{"formula": "MoPN", "sg": "P3m1", "xc": "r2SCAN", "volume [Å³/atom]": 12.3}
{"formula": "Hf3Ni4Bi4", "sg": "P-43m, cubic", "xc": "r2SCAN", "volume [Å³/atom]": 21.2}
{"formula": "CsKWO4", "sg": "Cmcm", "xc": "r2SCAN", "volume [Å³/atom]": 23.3}
{"formula": "RbCdAs", "sg": "P4/nmm, tetragonal", "xc": "r2SCAN+rVV10", "volume [Å³/atom]": 28.8}